Simulation summary

When Zr3P in #86 is calculated with DFT-r2SCAN (remark: metallic, and in good metals electrons carry most of the heat), the electronic thermal conductivity at 300 K from the Wiedemann–Franz law (PBEsol) is 3.7 W/m-K, the bulk/shear modulus ratio is 1.87, the speed of sound (longitudinal) is 5.86 km s⁻¹, the sound velocity v_T (shear mode) is 3.28 km s⁻¹, the average elastic wave velocity v_m is 3.65 km s⁻¹, the Debye temperature is 402 K and the κ_L,min is 0.95 W/m-K.
We ran r2SCAN shifted to the HSE06 gap on titania in #60 and found that its refractive index in the long-wavelength limit is 2.43, its clamped-ion dielectric permittivity ε(∞) is 5.92, its refractive index at a wavelength of 589 nm is 2.55, its static electronic birefringence is 0.094, its birefringence at a wavelength of 589 nm is 0.103 and its V_d is 17. In the lab, TiO2 (anatase, I41/amd) shows a refractive index of 2.5. In the lab, TiO2 (rutile, P42/mnm) shows an electronic permittivity of 7.37 (weighted mean over directions) and a size of the birefringence of 0.287 (mean value).
When Nd4B4O11F2 in #15 is calculated with DFT-r2SCAN, the elastic stiffness constant C44 is 73.2 GPa, the elastic stiffness constant C55 is 65.2 GPa, the elastic stiffness constant C66 is 71.2 GPa, the elastic stiffness constant C15 is -15.2 GPa, the elastic stiffness constant C25 is -5.8 GPa and the elastic stiffness constant C35 is -3.6 GPa.
When Sn2MnS4 in #74 is calculated with DFT-r2SCAN, the shortest Mn–S distance is 2.49 Å and the shortest Sn–S distance is 2.60 Å.
We ran DFT-r2SCAN on Ag3Zn3Al2 in C2/m and found that its elastic stiffness constant C46 is 24.1 GPa.
When Tc4CeP2 in #65 is calculated with DFT-r2SCAN, the bulk resistivity times mean free path along the axis where the product is largest is 50.8 ×10⁻¹⁶ Ω m².
When weberite cadmium pyroantimonate is calculated with r2SCAN + SOC, the spin-orbit-induced spin splitting in the valence band is 0.00 meV, the coefficient α of the SOC-induced valence-band spin splitting is 0.00 eV Å, the energy separation of the spin-split conduction bands is 0.00 meV and the spin-splitting parameter α of the conduction band is 0.00 eV Å.
When BaAgIn5 in P4/mmm is calculated with DFT-r2SCAN, the avg. Bader vol. (Ba) is 26.0 Å3, the avg. Bader vol. (Ag) is 23.0 Å3 and the avg. Bader vol. (In) is 29.1 Å3.
When Fe4MnSc in #216 is calculated with DFT-r2SCAN, the free-carrier plasma frequency is 3.48 eV, the Fermi velocity v_F (rms) is 2.21 ×10⁵ m/s, the ρλ is 11.9 ×10⁻¹⁶ Ω m² and the degree of transport spin polarisation is 31 %.
We ran DFT-r2SCAN on GaCoMnV in #215 and found that its g(E_F) is 0.52 per eV per atom.
When Nb3O in #167 is calculated with DFT-r2SCAN, the ε_2^inter(0.5 eV) is 69, the ε_2^inter(0.75 eV) is 54, the ε_2^inter(1 eV) is 53, the ε_2^inter(1.25 eV) is 34, the ε_2^inter(1.5 eV) is 26 and the ε_2^inter(2 eV) is 28.
We ran DFT-r2SCAN on AuBi5Na2O11 in #127 and found that its effective mass of electrons is 0.51 m_0.
We ran r2SCAN+U shifted to the HSE06 gap on indium manganite in #194 and found that its refractive index at 589 nm (E ⊥ c) is 2.48 and its c-axis refractive index at 589 nm is 2.29.
When Cs2Ga2As2O in C2/m is calculated with r2SCAN+rVV10, the electron density-of-states effective mass is 0.92 m_0, the conduction-band effective DOS at 300 K is 2.2e+19 cm^-3, the energy of the next conduction band above the lowest one is 0.86 eV, the effective mass of holes is 1.5 m_0, the density-of-states mass m_d* for holes is 5.4 m_0 and the effective density of states for holes at T = 300 K is 3.2e+20 cm^-3.
We ran r2SCAN+U on Pu2RbF8 in #12 and found that its g(E_F) is 0.75 per eV per atom.
When AgLaSb in #194 is calculated with r2SCAN+rVV10, the ε_2^inter(0.5 eV) is 4.6, the ε_2^inter(0.75 eV) is 7.7, the ε_2^inter(1 eV) is 14, the ε_2^inter(1.25 eV) is 12, the ε_2^inter(1.5 eV) is 16 and the ε_2^inter(2 eV) is 21.